Computed values

Within RPBE//rev-vdW-DF2, the surface step WCl_ads → W_ads + Cl_ads on tetragonal WSi₂(112) (Si-terminated) with 12.1 Si per nm² preadsorbed (1.24 nm² of surface per periodic cell) (remark: the surface itself rearranges; the layer rearranges into a higher form than its reference, and a lower one may exist) is found to have a reverse activation barrier from the separately adsorbed products of 0.75 eV.